At the r²SCAN+rVV10 level, AlN(10-10) with a CoGe2(111) overlayer, lattice match 4 shows a minimum distance across the interface d_min of 1.84 angstrom and a potential step due to the interface dipole of 1.36 eV.
According to r²SCAN+rVV10, Cmcm ZrSi(010) on Fm-3m CsH(110) has a minimum distance across the interface d_min of 1.55 angstrom and a potential step due to the interface dipole of 3.39 eV.
According to r²SCAN+rVV10, I4/mmm TiAl3(112) on Cmcm CaPtO3(110), fit 2 has a minimum distance across the interface d_min of 1.73 angstrom and a potential step due to the interface dipole of -0.995 eV.
At the r²SCAN+rVV10 level, InGaAs2(100) [zincblende (110)] with a Bi2Sn2O7(110) overlayer shows a minimum distance across the interface d_min of 1.82 angstrom.
According to r²SCAN+rVV10, Bi2TeO5(100) with a Ti2AlN(0001) overlayer has a minimum distance across the interface d_min of 1.92 angstrom and a potential step due to the interface dipole of 0.127 eV.
At the r²SCAN+rVV10 level, Cmcm Fe3Al2Si4(010) on Fm-3m PbSe(110) shows a minimum distance across the interface d_min of 2.37 angstrom and a potential step due to the interface dipole of -0.0533 eV.
According to r²SCAN+rVV10, La2SiO5(100) with a MgAg(100) overlayer has a minimum distance across the interface d_min of 2.02 angstrom and a potential step due to the interface dipole of 2.26 eV.
At the r²SCAN+rVV10 level, orthorhombic perovskite BaTiO3(100) with a LaCuO3(01-12) overlayer, lattice match 2 shows a minimum distance across the interface d_min of 1.86 angstrom and a potential step due to the interface dipole of -2.10 eV.
According to r²SCAN+rVV10, Te(10-10) with a TiN(100) overlayer has a minimum distance across the interface d_min of 2.86 angstrom and a potential step due to the interface dipole of -1.73 eV.
According to r²SCAN+rVV10, I4/mmm TaNi2(110) on P63/mmc NiSb(0001) has a minimum distance across the interface d_min of 2.33 angstrom and a contact potential difference of 0.257 eV.
According to r²SCAN+rVV10, SiO2(101) (P41212) with a ZrSiO4(110) overlayer has a minimum distance across the interface d_min of 1.64 angstrom and a potential step due to the interface dipole of -1.97 eV.
At the r²SCAN+rVV10 level, rhombohedral BaTiO3(11-20) with a RuAl(100) overlayer shows a minimum distance across the interface d_min of 2.00 angstrom and a potential step due to the interface dipole of 0.973 eV.